| crystal | space group | case | expt. | theory | remark | conduction-band effective mass [m₀] |
|---|---|---|---|---|---|---|
| trigonal Ga3AlN4 | P3m1 | biaxially strained by +1% in the (10-10) plane | - | BLYP+D3 | - | 0.21 |
| cubic PbSnO3 | Pm-3m | at the lattice parameters of PbTiO3 | - | RPBE | - | 0.31 |
| tetragonal CaSrSn2O6 | P4/mmm | - | - | r2SCAN meta-GGA | - | 0.23 |
| rutile TiO2 | - | biaxially strained by -1.5% in the (001) plane | unstrained TiO2 (anatase, I41/amd): electron mass = 1 m_e (approximate) | GFN1-xTB (tight binding) | - | 1.10 |
| tetragonal Sr2ScNbO6 | P4/mmm | - | - | DFT (PBEsol) | doubtful | 0.42 |
| trigonal Al2PAs | P3m1 | shear strain of +3.6% between the [0001] and [1-100] directions | - | r2SCAN meta-GGA | doubtful | 0.36 |
| triclinic SnGeSi2O8 | P1 | [001] axis strained uniaxially by +0.75% | - | GLLB-SC | - | 0.83 |
| tetragonal RbInS2 | I-42d | - | - | DFT (PBEsol) | - | 0.31 |